## layered hexagonal GaN doped with 16.7 cat% Lu, held flat, wz (0001) in-plane lattice, ε$_∥$ = -1%, 1 SQS, Ga$_{40}$Lu$_8$N$_{48}$
LDA results
remark: not checked against measurements
ΔE relative to the wurtzite film: 507.0 meV per formula unit

## layered hexagonal AlN doped with 33.3 cat% Sc, held flat, wz (0001) in-plane lattice, ε$_∥$ = 0%, 1 SQS, Al$_{32}$Sc$_{16}$N$_{48}$
LDA results
remark: not checked against measurements
ΔE relative to the wurtzite film: 176.7 meV per formula unit

## layered hexagonal (held flat) Al0.67Sc0.33N with Ga on 16.7% of the cation sites, clamped to the wurtzite phase's (0001) plane at +3% biaxial strain, one quasi-random Al24Sc16Ga8N48 cell
PBEsol results
remark: not checked against measurements
ΔE relative to the wurtzite film: 77.5 meV per formula unit

## layered hexagonal AlN doped with 16.7 cat% B, held flat, wz (0001) in-plane lattice, ε$_∥$ = +3%, 1 SQS, Al$_{40}$B$_8$N$_{48}$
HSE06 on r2SCAN+rVV10 geometries results
remark: not checked against measurements
ΔE relative to the wurtzite film: 253.0 meV per formula unit

## layered hexagonal AlN doped with 8.33 cat% La, held flat, wz (0001) in-plane lattice, ε$_∥$ = -2%, 1 SQS, Al$_{44}$La$_4$N$_{48}$
HSE06 on r2SCAN+rVV10 geometries results
remark: not checked against measurements
ΔE relative to the wurtzite film: 543.3 meV per formula unit

## Ca-Si co-doped h-BN-like AlN (8.33% Ca, 8.33% Si of cation sites), constrained to be planar, wz (0001) in-plane lattice, ε$_∥$ = +1%, 1 SQS, Al$_{40}$Ca$_4$Si$_4$N$_{48}$
PBEsol results
remark: not checked against measurements
ΔE relative to the wurtzite film: 345.7 meV per formula unit

## layered hexagonal (held flat) GaN, clamped to the wurtzite phase's (0001) plane at +3% biaxial strain
RPA@r2SCAN on r2SCAN+rVV10 geometries results
remark: not checked against measurements
ΔE relative to the wurtzite film: 447.3 meV per formula unit

## layered hexagonal GaN doped with 33.3 cat% Y, held flat, wz (0001) in-plane lattice, ε$_∥$ = -2%, 1 SQS, Ga$_{32}$Y$_{16}$N$_{48}$
LDA results
remark: not checked against measurements
ΔE relative to the wurtzite film: 401.4 meV per formula unit

## layered hexagonal ZnO doped with 33.3 cat% Mg, held flat, wz (0001) in-plane lattice, ε$_∥$ = -3%, 1 SQS, Zn$_{32}$Mg$_{16}$O$_{48}$
LDA results
remark: not checked against measurements
ΔE relative to the wurtzite film: 356.4 meV per formula unit

## layered hexagonal AlN doped with 8.33 cat% In, held flat, wz (0001) in-plane lattice, ε$_∥$ = -2%, 1 SQS, Al$_{44}$In$_4$N$_{48}$
PBEsol results
remark: not checked against measurements
ΔE relative to the wurtzite film: 602.1 meV per formula unit

## layered hexagonal AlN doped with 41.7 cat% Sc, held flat, wz (0001) in-plane lattice, ε$_∥$ = -1%, 1 SQS, Al$_{28}$Sc$_{20}$N$_{48}$
LDA results
remark: not checked against measurements
ΔE relative to the wurtzite film: 160.0 meV per formula unit

## layered hexagonal GaN doped with 8.33 cat% La, held flat, wz (0001) in-plane lattice, ε$_∥$ = -1%, 1 SQS, Ga$_{44}$La$_4$N$_{48}$
PBEsol results
remark: not checked against measurements
ΔE relative to the wurtzite film: 507.7 meV per formula unit